Calculated properties

CoCuMgSn in F-43m, No. 216 / r2SCAN meta-GGA / density 7.21 g/cm³ / energy above competing phases 181 meV/atom / cohesive energy 3.36 eV/atom / states at Fermi level 0.57 per eV per atom